Relaxed structures from a DFT study of these cases:
- a 2-atom Mn cluster on bare θ-TaN(0001), ending in Ta
- a single Mn adatom on bare θ-TaN(0001), ending in Ta
- a 3-atom Mn cluster on bare θ-TaN(0001), ending in Ta
- a 4-atom Mn cluster on bare θ-TaN(0001), ending in Ta
- a 5-atom Mn cluster on bare θ-TaN(0001), ending in Ta
- a 6-atom Mn cluster on bare θ-TaN(0001), ending in Ta

They can include metastable forms and reference structures, such as a clean host or a free molecule. Learned potentials proposed many of the starting structures, and made any amorphous part.

A slab (Mn2N36Ta48, net moment 6.1 μB), relaxed in PBEsol with the first 36 atoms held:
86
Lattice="10.1499 0 0 -5.0749 8.79 0 0 0 27.1" pbc="T T F"
Ta 0 0 2
Ta 5.075 0 2
Ta 2.537 1.465 2
Ta 7.612 1.465 2
Ta 0 2.93 2
Ta 5.075 2.93 2
Ta -2.538 4.395 2
Ta 2.537 4.395 2
Ta 0 5.86 2
Ta 5.075 5.86 2
Ta -2.538 7.325 2
Ta 2.537 7.325 2
N 3.383 0 3.44
N 8.458 0 3.44
N 0.846 1.465 3.44
N 5.921 1.465 3.44
N -1.692 2.93 3.44
N 3.383 2.93 3.44
N 0.846 4.395 3.44
N 5.921 4.395 3.44
N -1.692 5.86 3.44
N 3.383 5.86 3.44
N -4.229 7.325 3.44
N 0.846 7.325 3.44
Ta 0 0 4.88
Ta 5.075 0 4.88
Ta 2.537 1.465 4.88
Ta 7.612 1.465 4.88
Ta 0 2.93 4.88
Ta 5.075 2.93 4.88
Ta -2.538 4.395 4.88
Ta 2.537 4.395 4.88
Ta 0 5.86 4.88
Ta 5.075 5.86 4.88
Ta -2.538 7.325 4.88
Ta 2.537 7.325 4.88
N 3.382 0.001 6.316
N 8.457 -0.001 6.316
N 0.846 1.465 6.316
N 5.921 1.465 6.317
N -1.692 2.93 6.317
N 3.385 2.93 6.316
N 0.846 4.395 6.317
N 5.922 4.396 6.316
N -1.692 5.86 6.316
N 3.383 5.86 6.317
N -4.23 7.326 6.316
N 0.845 7.324 6.316
Ta 5.074 0 7.755
Ta 2.538 1.464 7.757
Ta 7.61 1.464 7.757
Ta 0.001 2.929 7.753
Ta 5.076 2.93 7.757
Ta -2.538 4.395 7.758
Ta 2.539 4.396 7.757
Ta 0 5.861 7.758
Ta 5.075 5.861 7.755
Ta -2.539 7.327 7.755
Ta 2.537 7.324 7.757
Ta -5.075 8.789 7.757
N 3.379 0.007 9.167
N 0.856 1.448 9.153
N 5.908 1.463 9.16
N 3.399 2.922 9.165
N 8.448 2.93 9.164
N 0.852 4.404 9.164
N 5.918 4.399 9.167
N -1.701 5.875 9.157
N 3.392 5.871 9.16
N -4.232 7.333 9.168
N 0.844 7.33 9.167
N 3.382 8.773 9.165
Ta 7.597 1.445 10.618
Ta 2.548 1.481 10.624
Ta 0.012 2.911 10.621
Ta 5.099 2.933 10.627
Ta -2.536 4.406 10.623
Ta 2.563 4.398 10.619
Ta -0.01 5.864 10.624
Ta 5.084 5.872 10.617
Ta -2.546 7.341 10.615
Ta 2.523 7.306 10.627
Ta -0.014 8.788 10.617
Ta 5.056 8.789 10.624
Mn -1.542 2.885 12.65
Mn 0.811 4.249 12.648

A slab (Mn2N36Ta48, net moment 9.8 μB), relaxed in r2SCAN+rVV10 with the first 36 atoms held:
86
Lattice="10.1499 0 0 -5.0749 8.79 0 0 0 27.1" pbc="T T F"
Ta 0 0 2
Ta 5.075 0 2
Ta 2.537 1.465 2
Ta 7.612 1.465 2
Ta 0 2.93 2
Ta 5.075 2.93 2
Ta -2.538 4.395 2
Ta 2.537 4.395 2
Ta 0 5.86 2
Ta 5.075 5.86 2
Ta -2.538 7.325 2
Ta 2.537 7.325 2
N 3.383 0 3.44
N 8.458 0 3.44
N 0.846 1.465 3.44
N 5.921 1.465 3.44
N -1.692 2.93 3.44
N 3.383 2.93 3.44
N 0.846 4.395 3.44
N 5.921 4.395 3.44
N -1.692 5.86 3.44
N 3.383 5.86 3.44
N -4.229 7.325 3.44
N 0.846 7.325 3.44
Ta 0 0 4.88
Ta 5.075 0 4.88
Ta 2.537 1.465 4.88
Ta 7.612 1.465 4.88
Ta 0 2.93 4.88
Ta 5.075 2.93 4.88
Ta -2.538 4.395 4.88
Ta 2.537 4.395 4.88
Ta 0 5.86 4.88
Ta 5.075 5.86 4.88
Ta -2.538 7.325 4.88
Ta 2.537 7.325 4.88
N 0.847 1.467 6.318
N 5.921 1.465 6.324
N 3.386 2.928 6.319
N 8.455 2.931 6.324
N 0.843 4.397 6.319
N 5.92 4.397 6.326
N -1.692 5.86 6.324
N 3.385 5.864 6.326
N 0.847 7.325 6.326
N 5.921 7.321 6.323
N -1.69 8.788 6.324
N 3.379 8.788 6.323
Ta -0.001 -0.001 7.755
Ta 2.542 1.463 7.76
Ta 7.611 1.464 7.771
Ta -0.004 2.933 7.76
Ta 5.078 2.929 7.77
Ta 2.537 4.395 7.755
Ta 7.609 4.397 7.773
Ta -0.003 5.863 7.77
Ta 5.075 5.861 7.781
Ta -2.538 7.323 7.771
Ta 2.538 7.325 7.781
Ta 0.003 8.788 7.773
N 8.453 0.01 9.186
N 0.858 1.487 9.151
N 5.923 1.467 9.194
N 3.4 2.902 9.16
N 8.452 2.932 9.186
N 0.813 4.395 9.16
N 5.921 4.389 9.192
N -1.691 5.863 9.194
N 3.384 5.861 9.199
N -4.218 7.326 9.186
N 0.84 7.322 9.192
N -1.687 8.786 9.186
Ta 0.031 0.054 10.571
Ta 2.54 1.451 10.647
Ta -0.013 2.925 10.647
Ta 2.507 4.343 10.566
Ta 7.61 1.474 10.66
Ta 5.068 2.93 10.663
Ta 7.599 4.398 10.655
Ta 0.003 5.855 10.663
Ta 5.072 5.857 10.712
Ta -2.529 7.328 10.66
Ta 2.536 7.321 10.712
Ta 0.009 8.78 10.656
Mn 3.111 5.382 12.797
Mn 4.438 7.686 12.789

A slab (Mn2N36Ta48, net moment 4.7 μB), relaxed in RPBE with the first 36 atoms held:
86
Lattice="10.1499 0 0 -5.0749 8.79 0 0 0 27.1" pbc="T T F"
Ta 0 0 2
Ta 5.075 0 2
Ta 2.537 1.465 2
Ta 7.612 1.465 2
Ta 0 2.93 2
Ta 5.075 2.93 2
Ta -2.538 4.395 2
Ta 2.537 4.395 2
Ta 0 5.86 2
Ta 5.075 5.86 2
Ta -2.538 7.325 2
Ta 2.537 7.325 2
N 3.383 0 3.44
N 8.458 0 3.44
N 0.846 1.465 3.44
N 5.921 1.465 3.44
N -1.692 2.93 3.44
N 3.383 2.93 3.44
N 0.846 4.395 3.44
N 5.921 4.395 3.44
N -1.692 5.86 3.44
N 3.383 5.86 3.44
N -4.229 7.325 3.44
N 0.846 7.325 3.44
Ta 0 0 4.88
Ta 5.075 0 4.88
Ta 2.537 1.465 4.88
Ta 7.612 1.465 4.88
Ta 0 2.93 4.88
Ta 5.075 2.93 4.88
Ta -2.538 4.395 4.88
Ta 2.537 4.395 4.88
Ta 0 5.86 4.88
Ta 5.075 5.86 4.88
Ta -2.538 7.325 4.88
Ta 2.537 7.325 4.88
N 8.456 -0.001 6.346
N 0.846 1.465 6.341
N 5.921 1.465 6.346
N 3.385 2.929 6.343
N 8.456 2.93 6.346
N 0.844 4.396 6.343
N 5.92 4.396 6.347
N -1.691 5.86 6.346
N 3.384 5.862 6.349
N 0.847 7.325 6.347
N 5.921 7.323 6.346
N -1.691 8.788 6.346
Ta -0.001 -0.001 7.805
Ta 2.54 1.463 7.805
Ta 7.611 1.465 7.814
Ta -0.003 2.932 7.805
Ta 5.077 2.93 7.813
Ta 2.537 4.395 7.804
Ta 7.61 4.396 7.814
Ta -0.001 5.862 7.813
Ta 5.076 5.86 7.821
Ta -2.537 7.324 7.815
Ta 2.537 7.326 7.821
Ta 0.002 8.789 7.814
N 0.855 1.482 9.226
N 3.393 2.907 9.232
N 0.821 4.392 9.233
N 8.451 0.011 9.253
N 5.92 1.471 9.261
N 8.454 2.931 9.25
N 5.924 4.388 9.253
N -1.686 5.862 9.262
N 3.385 5.864 9.264
N -4.217 7.325 9.254
N 0.839 7.325 9.254
N -1.689 8.787 9.251
Ta 0.02 0.036 10.688
Ta 2.54 1.448 10.728
Ta 7.604 1.476 10.743
Ta -0.016 2.924 10.728
Ta 5.072 2.927 10.742
Ta 2.518 4.362 10.689
Ta 7.605 4.397 10.733
Ta -0.001 5.856 10.742
Ta -2.524 7.323 10.744
Ta 0.005 8.784 10.733
Ta 5.073 5.851 10.786
Ta 2.531 7.32 10.787
Mn 3.172 5.504 12.801
Mn 4.397 7.595 12.823

A slab (Mn3N36Ta48, net moment 8.8 μB), relaxed in PBEsol with the first 36 atoms held:
87
Lattice="10.1499 0 0 -5.0749 8.79 0 0 0 27.1" pbc="T T F"
Ta 0 0 2
Ta 5.075 0 2
Ta 2.537 1.465 2
Ta 7.612 1.465 2
Ta 0 2.93 2
Ta 5.075 2.93 2
Ta -2.538 4.395 2
Ta 2.537 4.395 2
Ta 0 5.86 2
Ta 5.075 5.86 2
Ta -2.538 7.325 2
Ta 2.537 7.325 2
N 3.383 0 3.44
N 8.458 0 3.44
N 0.846 1.465 3.44
N 5.921 1.465 3.44
N -1.692 2.93 3.44
N 3.383 2.93 3.44
N 0.846 4.395 3.44
N 5.921 4.395 3.44
N -1.692 5.86 3.44
N 3.383 5.86 3.44
N -4.229 7.325 3.44
N 0.846 7.325 3.44
Ta 0 0 4.88
Ta 5.075 0 4.88
Ta 2.537 1.465 4.88
Ta 7.612 1.465 4.88
Ta 0 2.93 4.88
Ta 5.075 2.93 4.88
Ta -2.538 4.395 4.88
Ta 2.537 4.395 4.88
Ta 0 5.86 4.88
Ta 5.075 5.86 4.88
Ta -2.538 7.325 4.88
Ta 2.537 7.325 4.88
N 3.382 0 6.316
N 8.459 0 6.316
N 0.845 1.465 6.316
N 5.92 1.465 6.315
N 3.383 2.93 6.316
N 8.457 2.929 6.316
N 0.845 4.394 6.315
N 5.92 4.394 6.316
N -1.693 5.858 6.316
N 3.384 5.86 6.316
N -4.23 7.324 6.315
N 0.847 7.324 6.316
Ta -0.001 0 7.757
Ta 5.075 0.001 7.753
Ta 2.536 1.466 7.758
Ta 7.613 1.465 7.757
Ta 0 2.929 7.757
Ta 5.075 2.931 7.757
Ta 2.538 4.395 7.757
Ta 7.611 4.393 7.758
Ta 0 5.858 7.754
Ta 5.074 5.86 7.758
Ta -2.539 7.325 7.754
Ta 2.539 7.325 7.758
N 3.377 0.008 9.159
N 8.469 0.005 9.165
N 0.833 1.47 9.165
N 5.927 1.476 9.157
N 3.382 2.942 9.165
N 8.458 2.916 9.166
N 0.852 4.383 9.158
N 5.908 4.388 9.166
N -1.698 5.85 9.16
N 3.394 5.851 9.165
N 0.856 7.324 9.159
N 5.907 7.324 9.158
Ta 0.013 0.009 10.625
Ta 5.08 0.009 10.629
Ta 7.613 1.446 10.625
Ta 2.525 1.484 10.62
Ta -0.017 2.938 10.625
Ta 5.058 2.921 10.625
Ta 2.539 4.411 10.625
Ta 7.6 4.374 10.62
Ta 5.09 5.85 10.625
Ta 0.006 5.85 10.631
Ta -2.549 7.326 10.631
Ta 2.56 7.324 10.62
Mn -1.603 6.014 12.658
Mn 0.672 7.331 12.656
Mn -1.6 8.643 12.656

A slab (Mn3N36Ta48, net moment 9.6 μB), relaxed in PBEsol with the first 36 atoms held:
87
Lattice="10.1499 0 0 -5.0749 8.79 0 0 0 27.1" pbc="T T F"
Ta 0 0 2
Ta 5.075 0 2
Ta 2.537 1.465 2
Ta 7.612 1.465 2
Ta 0 2.93 2
Ta 5.075 2.93 2
Ta -2.538 4.395 2
Ta 2.537 4.395 2
Ta 0 5.86 2
Ta 5.075 5.86 2
Ta -2.538 7.325 2
Ta 2.537 7.325 2
N 3.383 0 3.44
N 8.458 0 3.44
N 0.846 1.465 3.44
N 5.921 1.465 3.44
N -1.692 2.93 3.44
N 3.383 2.93 3.44
N 0.846 4.395 3.44
N 5.921 4.395 3.44
N -1.692 5.86 3.44
N 3.383 5.86 3.44
N -4.229 7.325 3.44
N 0.846 7.325 3.44
Ta 0 0 4.88
Ta 5.075 0 4.88
Ta 2.537 1.465 4.88
Ta 7.612 1.465 4.88
Ta 0 2.93 4.88
Ta 5.075 2.93 4.88
Ta -2.538 4.395 4.88
Ta 2.537 4.395 4.88
Ta 0 5.86 4.88
Ta 5.075 5.86 4.88
Ta -2.538 7.325 4.88
Ta 2.537 7.325 4.88
N 3.383 0 6.318
N 8.458 -0.001 6.319
N 0.846 1.464 6.318
N 5.921 1.466 6.318
N -1.692 2.93 6.319
N 3.383 2.93 6.319
N 0.845 4.395 6.319
N 5.92 4.395 6.319
N -1.692 5.86 6.32
N 3.382 5.86 6.318
N -4.229 7.324 6.319
N 0.845 7.325 6.318
Ta 5.076 0.003 7.756
Ta 2.539 1.464 7.757
Ta 7.613 1.465 7.757
Ta 0.002 2.927 7.757
Ta 5.074 2.931 7.757
Ta 2.536 4.394 7.757
Ta 7.612 4.394 7.756
Ta 0 5.86 7.756
Ta 5.071 5.86 7.757
Ta -2.538 7.326 7.756
Ta 2.536 7.326 7.757
Ta 5.074 8.789 7.757
N 3.39 0.018 9.164
N 0.85 1.455 9.169
N 5.925 1.473 9.168
N 3.382 2.929 9.174
N 8.465 2.911 9.164
N 0.856 4.379 9.165
N 5.901 4.392 9.164
N -1.692 5.859 9.178
N 3.372 5.859 9.169
N 0.858 7.34 9.164
N 5.901 7.326 9.165
N 3.383 8.789 9.174
Ta 5.09 0.027 10.617
Ta 10.143 0.002 10.627
Ta 2.536 1.469 10.628
Ta 7.612 1.458 10.628
Ta 0.013 2.902 10.619
Ta 5.068 2.926 10.628
Ta 2.542 4.39 10.627
Ta 7.597 4.369 10.625
Ta 0.029 5.861 10.626
Ta 5.044 5.858 10.619
Ta 2.542 7.326 10.628
Ta -2.551 7.351 10.626
Mn -0.933 4.543 12.654
Mn -3.212 5.858 12.654
Mn -0.931 7.177 12.654

A slab (Mn3N36Ta48, net moment 8.7 μB), relaxed in PBEsol with the first 36 atoms held:
87
Lattice="10.1499 0 0 -5.0749 8.79 0 0 0 27.1" pbc="T T F"
Ta 0 0 2
Ta 5.075 0 2
Ta 2.537 1.465 2
Ta 7.612 1.465 2
Ta 0 2.93 2
Ta 5.075 2.93 2
Ta -2.538 4.395 2
Ta 2.537 4.395 2
Ta 0 5.86 2
Ta 5.075 5.86 2
Ta -2.538 7.325 2
Ta 2.537 7.325 2
N 3.383 0 3.44
N 8.458 0 3.44
N 0.846 1.465 3.44
N 5.921 1.465 3.44
N -1.692 2.93 3.44
N 3.383 2.93 3.44
N 0.846 4.395 3.44
N 5.921 4.395 3.44
N -1.692 5.86 3.44
N 3.383 5.86 3.44
N -4.229 7.325 3.44
N 0.846 7.325 3.44
Ta 0 0 4.88
Ta 5.075 0 4.88
Ta 2.537 1.465 4.88
Ta 7.612 1.465 4.88
Ta 0 2.93 4.88
Ta 5.075 2.93 4.88
Ta -2.538 4.395 4.88
Ta 2.537 4.395 4.88
Ta 0 5.86 4.88
Ta 5.075 5.86 4.88
Ta -2.538 7.325 4.88
Ta 2.537 7.325 4.88
N 3.382 0 6.316
N 8.459 0 6.316
N 0.845 1.465 6.316
N 5.92 1.465 6.315
N 3.383 2.93 6.316
N 8.457 2.929 6.316
N 0.845 4.394 6.315
N 5.92 4.394 6.316
N -1.693 5.858 6.316
N 3.384 5.86 6.316
N -4.23 7.324 6.315
N 0.847 7.324 6.316
Ta -0.001 0 7.757
Ta 5.075 0.001 7.753
Ta 2.536 1.466 7.758
Ta 7.613 1.465 7.757
Ta 0 2.929 7.757
Ta 5.075 2.931 7.757
Ta 2.538 4.395 7.757
Ta 7.611 4.393 7.758
Ta 0 5.858 7.754
Ta 5.074 5.86 7.758
Ta -2.539 7.325 7.754
Ta 2.539 7.325 7.758
N 3.377 0.008 9.159
N 8.469 0.005 9.165
N 0.833 1.47 9.165
N 5.927 1.476 9.157
N 3.382 2.942 9.165
N 8.458 2.916 9.166
N 0.852 4.383 9.158
N 5.908 4.388 9.166
N -1.698 5.85 9.16
N 3.394 5.851 9.165
N 0.856 7.324 9.159
N 5.907 7.324 9.158
Ta 0.013 0.009 10.625
Ta 5.08 0.009 10.629
Ta 7.613 1.446 10.625
Ta 2.525 1.484 10.62
Ta -0.017 2.938 10.625
Ta 5.058 2.921 10.625
Ta 2.539 4.411 10.625
Ta 7.6 4.374 10.62
Ta 5.09 5.85 10.625
Ta 0.006 5.85 10.631
Ta -2.549 7.326 10.631
Ta 2.56 7.324 10.62
Mn -1.603 6.014 12.658
Mn 0.672 7.331 12.656
Mn -1.6 8.643 12.656

A slab (Mn3N36Ta48, net moment 9.6 μB), relaxed in PBEsol with the first 36 atoms held:
87
Lattice="10.1499 0 0 -5.0749 8.79 0 0 0 27.1" pbc="T T F"
Ta 0 0 2
Ta 5.075 0 2
Ta 2.537 1.465 2
Ta 7.612 1.465 2
Ta 0 2.93 2
Ta 5.075 2.93 2
Ta -2.538 4.395 2
Ta 2.537 4.395 2
Ta 0 5.86 2
Ta 5.075 5.86 2
Ta -2.538 7.325 2
Ta 2.537 7.325 2
N 3.383 0 3.44
N 8.458 0 3.44
N 0.846 1.465 3.44
N 5.921 1.465 3.44
N -1.692 2.93 3.44
N 3.383 2.93 3.44
N 0.846 4.395 3.44
N 5.921 4.395 3.44
N -1.692 5.86 3.44
N 3.383 5.86 3.44
N -4.229 7.325 3.44
N 0.846 7.325 3.44
Ta 0 0 4.88
Ta 5.075 0 4.88
Ta 2.537 1.465 4.88
Ta 7.612 1.465 4.88
Ta 0 2.93 4.88
Ta 5.075 2.93 4.88
Ta -2.538 4.395 4.88
Ta 2.537 4.395 4.88
Ta 0 5.86 4.88
Ta 5.075 5.86 4.88
Ta -2.538 7.325 4.88
Ta 2.537 7.325 4.88
N 3.383 0.001 6.319
N 8.458 -0.001 6.319
N 0.845 1.465 6.319
N 5.92 1.465 6.321
N -1.692 2.931 6.319
N 3.383 2.93 6.319
N 0.846 4.395 6.32
N 5.921 4.395 6.319
N -1.691 5.861 6.319
N 3.384 5.859 6.319
N -4.229 7.325 6.32
N 0.846 7.325 6.319
Ta 5.074 -0.001 7.755
Ta 10.149 -0.001 7.756
Ta 2.534 1.465 7.756
Ta 7.613 1.465 7.755
Ta -0.001 2.931 7.756
Ta 5.074 2.931 7.755
Ta -2.536 4.398 7.756
Ta 2.537 4.394 7.756
Ta 0.001 5.86 7.756
Ta 5.076 5.86 7.756
Ta -2.538 7.326 7.756
Ta 2.539 7.322 7.756
N 0.835 1.465 9.169
N 5.92 1.465 9.179
N -1.679 2.947 9.164
N 3.363 2.932 9.164
N 0.846 4.395 9.173
N 5.929 4.414 9.164
N -1.687 5.869 9.169
N 3.388 5.851 9.169
N -4.229 7.325 9.173
N 0.854 7.306 9.164
N -1.712 8.788 9.164
N 3.395 8.773 9.164
Ta 2.507 1.465 10.618
Ta 7.647 1.465 10.621
Ta 0.006 2.933 10.627
Ta 5.058 2.96 10.621
Ta -2.522 4.422 10.619
Ta 2.531 4.399 10.627
Ta 0 5.853 10.627
Ta 5.074 5.867 10.627
Ta -2.544 7.322 10.627
Ta 2.553 7.299 10.618
Ta -5.069 8.787 10.627
Ta -0.017 8.76 10.622
Mn 6.681 0.148 12.652
Mn 4.399 1.465 12.651
Mn 6.68 2.782 12.651

A slab (Mn3N36Ta48, net moment 13.4 μB), relaxed in r2SCAN+rVV10 with the first 36 atoms held:
87
Lattice="10.1499 0 0 -5.0749 8.79 0 0 0 27.1" pbc="T T F"
Ta 0 0 2
Ta 5.075 0 2
Ta 2.537 1.465 2
Ta 7.612 1.465 2
Ta 0 2.93 2
Ta 5.075 2.93 2
Ta -2.538 4.395 2
Ta 2.537 4.395 2
Ta 0 5.86 2
Ta 5.075 5.86 2
Ta -2.538 7.325 2
Ta 2.537 7.325 2
N 3.383 0 3.44
N 8.458 0 3.44
N 0.846 1.465 3.44
N 5.921 1.465 3.44
N -1.692 2.93 3.44
N 3.383 2.93 3.44
N 0.846 4.395 3.44
N 5.921 4.395 3.44
N -1.692 5.86 3.44
N 3.383 5.86 3.44
N -4.229 7.325 3.44
N 0.846 7.325 3.44
Ta 0 0 4.88
Ta 5.075 0 4.88
Ta 2.537 1.465 4.88
Ta 7.612 1.465 4.88
Ta 0 2.93 4.88
Ta 5.075 2.93 4.88
Ta -2.538 4.395 4.88
Ta 2.537 4.395 4.88
Ta 0 5.86 4.88
Ta 5.075 5.86 4.88
Ta -2.538 7.325 4.88
Ta 2.537 7.325 4.88
N 3.384 0.001 6.324
N 8.457 0 6.324
N 0.844 1.465 6.323
N 5.92 1.465 6.328
N 3.384 2.929 6.324
N 8.457 2.93 6.324
N 0.846 4.395 6.325
N 5.921 4.394 6.324
N -1.691 5.862 6.323
N 3.384 5.858 6.323
N -4.229 7.325 6.325
N 0.846 7.326 6.324
Ta 5.075 0.001 7.772
Ta 2.535 1.465 7.766
Ta 7.611 1.465 7.772
Ta -0.002 2.931 7.767
Ta 5.075 2.929 7.772
Ta -2.536 4.397 7.766
Ta 2.537 4.393 7.767
Ta 0.002 5.861 7.767
Ta 5.077 5.859 7.767
Ta -2.538 7.327 7.767
Ta 2.539 7.323 7.766
Ta 5.073 8.789 7.767
N 0.834 1.465 9.18
N 5.92 1.465 9.208
N -1.681 2.946 9.182
N 3.364 2.931 9.181
N 0.846 4.395 9.189
N 5.929 4.412 9.181
N -1.686 5.87 9.18
N 3.389 5.85 9.18
N -4.229 7.325 9.189
N 0.854 7.308 9.182
N -1.711 8.789 9.182
N 3.393 8.774 9.182
Ta 2.499 1.465 10.634
Ta -2.519 4.428 10.634
Ta 2.556 7.292 10.635
Ta 7.656 1.465 10.658
Ta 0.001 2.934 10.655
Ta 5.053 2.968 10.658
Ta 2.533 4.395 10.655
Ta 0.002 5.856 10.655
Ta 5.077 5.864 10.655
Ta -2.542 7.325 10.655
Ta -5.073 8.786 10.655
Ta -0.022 8.752 10.658
Mn 6.71 0.097 12.797
Mn 4.341 1.465 12.797
Mn 6.711 2.833 12.797

A slab (Mn3N36Ta48, net moment 9.6 μB), relaxed in RPBE with the first 36 atoms held:
87
Lattice="10.1499 0 0 -5.0749 8.79 0 0 0 27.1" pbc="T T F"
Ta 0 0 2
Ta 5.075 0 2
Ta 2.537 1.465 2
Ta 7.612 1.465 2
Ta 0 2.93 2
Ta 5.075 2.93 2
Ta -2.538 4.395 2
Ta 2.537 4.395 2
Ta 0 5.86 2
Ta 5.075 5.86 2
Ta -2.538 7.325 2
Ta 2.537 7.325 2
N 3.383 0 3.44
N 8.458 0 3.44
N 0.846 1.465 3.44
N 5.921 1.465 3.44
N -1.692 2.93 3.44
N 3.383 2.93 3.44
N 0.846 4.395 3.44
N 5.921 4.395 3.44
N -1.692 5.86 3.44
N 3.383 5.86 3.44
N -4.229 7.325 3.44
N 0.846 7.325 3.44
Ta 0 0 4.88
Ta 5.075 0 4.88
Ta 2.537 1.465 4.88
Ta 7.612 1.465 4.88
Ta 0 2.93 4.88
Ta 5.075 2.93 4.88
Ta -2.538 4.395 4.88
Ta 2.537 4.395 4.88
Ta 0 5.86 4.88
Ta 5.075 5.86 4.88
Ta -2.538 7.325 4.88
Ta 2.537 7.325 4.88
N 3.384 0 6.347
N 8.457 0 6.347
N 0.844 1.465 6.346
N -1.692 2.93 6.347
N 3.384 2.93 6.347
N 0.846 4.395 6.348
N 5.921 4.395 6.347
N -1.691 5.861 6.346
N 3.384 5.859 6.346
N -4.229 7.325 6.348
N 0.846 7.326 6.347
N 5.921 1.465 6.35
Ta 5.075 0.001 7.815
Ta 10.148 -0.001 7.811
Ta 2.535 1.465 7.81
Ta 7.612 1.465 7.815
Ta -0.002 2.931 7.811
Ta 5.075 2.929 7.815
Ta -2.537 4.397 7.81
Ta 2.537 4.394 7.811
Ta 0.001 5.861 7.811
Ta 5.076 5.859 7.811
Ta -2.538 7.327 7.811
Ta 2.538 7.323 7.81
N 0.835 1.465 9.249
N -1.681 2.943 9.249
N 3.366 2.933 9.249
N 5.927 4.411 9.249
N -1.687 5.869 9.249
N 3.388 5.851 9.249
N 0.852 7.309 9.249
N -1.709 8.787 9.249
N 3.394 8.777 9.249
N 5.92 1.465 9.268
N 0.846 4.395 9.257
N -4.229 7.325 9.257
Ta 2.504 1.465 10.723
Ta 7.647 1.465 10.748
Ta 0.004 2.934 10.739
Ta 5.057 2.96 10.748
Ta -2.521 4.424 10.723
Ta 2.532 4.396 10.739
Ta 0.001 5.855 10.739
Ta 5.076 5.865 10.739
Ta -2.543 7.324 10.739
Ta 2.554 7.296 10.723
Ta -5.071 8.786 10.739
Ta -0.018 8.76 10.748
Mn 6.707 0.103 12.876
Mn 4.348 1.465 12.876
Mn 6.707 2.828 12.876

A slab (Mn4N36Ta48, net moment 13.6 μB), relaxed in PBEsol with the first 36 atoms held:
88
Lattice="10.1499 0 0 -5.0749 8.79 0 0 0 27.1" pbc="T T F"
Ta 0 0 2
Ta 5.075 0 2
Ta 2.537 1.465 2
Ta 7.612 1.465 2
Ta 0 2.93 2
Ta 5.075 2.93 2
Ta -2.538 4.395 2
Ta 2.537 4.395 2
Ta 0 5.86 2
Ta 5.075 5.86 2
Ta -2.538 7.325 2
Ta 2.537 7.325 2
N 3.383 0 3.44
N 8.458 0 3.44
N 0.846 1.465 3.44
N 5.921 1.465 3.44
N -1.692 2.93 3.44
N 3.383 2.93 3.44
N 0.846 4.395 3.44
N 5.921 4.395 3.44
N -1.692 5.86 3.44
N 3.383 5.86 3.44
N -4.229 7.325 3.44
N 0.846 7.325 3.44
Ta 0 0 4.88
Ta 5.075 0 4.88
Ta 2.537 1.465 4.88
Ta 7.612 1.465 4.88
Ta 0 2.93 4.88
Ta 5.075 2.93 4.88
Ta -2.538 4.395 4.88
Ta 2.537 4.395 4.88
Ta 0 5.86 4.88
Ta 5.075 5.86 4.88
Ta -2.538 7.325 4.88
Ta 2.537 7.325 4.88
N 3.384 -0.001 6.317
N 0.848 1.464 6.317
N 5.918 1.464 6.316
N -1.691 2.931 6.314
N 3.384 2.93 6.317
N 0.846 4.395 6.316
N 5.919 4.395 6.317
N -1.693 5.86 6.316
N 3.382 5.86 6.316
N -4.229 7.324 6.316
N 0.844 7.324 6.317
N 3.384 8.788 6.314
Ta 7.612 1.465 7.748
Ta 2.54 1.465 7.76
Ta 0.002 2.932 7.754
Ta 5.073 2.931 7.759
Ta 2.537 4.396 7.758
Ta 7.611 4.396 7.758
Ta -0.001 5.86 7.757
Ta 5.074 5.86 7.757
Ta -2.538 7.324 7.758
Ta 2.536 7.324 7.758
Ta -5.073 8.788 7.755
Ta -0.001 8.789 7.76
N 0.863 1.464 9.167
N 5.917 1.464 9.167
N -1.694 2.941 9.152
N 3.384 2.939 9.164
N 0.85 4.406 9.158
N 5.911 4.411 9.163
N -1.698 5.865 9.171
N 3.377 5.853 9.171
N 0.837 7.308 9.164
N 5.926 7.313 9.159
N -1.691 8.779 9.164
N 3.381 8.777 9.152
Ta 2.576 1.465 10.633
Ta 7.62 1.464 10.609
Ta 0.012 2.937 10.632
Ta 5.076 2.95 10.633
Ta 2.532 4.389 10.627
Ta 7.591 4.407 10.626
Ta -0.022 5.845 10.628
Ta 5.052 5.872 10.628
Ta -2.541 7.33 10.627
Ta 2.517 7.311 10.625
Ta -5.06 8.781 10.634
Ta 0.003 8.771 10.634
Mn 8.557 0.145 12.719
Mn 0.685 1.468 12.654
Mn 6.09 1.467 12.682
Mn -1.593 2.784 12.716
